DFT results

chlorinated monoclinic HfO2(-111) with 2.3 terminal and 6.9 bridging Cl per nm², recoil ejection of O from the surface, θ = 50° from the outward normal, φ random over open azimuths, O with 3 O-Hf surface bonds sitting 2.20 Å beneath the highest atom, 1.31 nm² cell, T = 0 K
functional: PBEsol on r2SCAN geometries
remark: not checked against measurements
energy to remove a neutral O atom to infinity without relaxation: 9.50 eV